Calculated properties

We ran DFT-PBEsol on AgZn2Sn [F-43m] (remark: doubtful: the k-mesh, or the interpolation on it, may be too coarse) and found that its density of states within about 0.2 eV of the Fermi level is 0.462 states/eV per atom. When Al3Ag [Pm-3m] is calculated with MACE-MPA-0 (machine-learned potential), the formation energy is 0.04 eV per atom.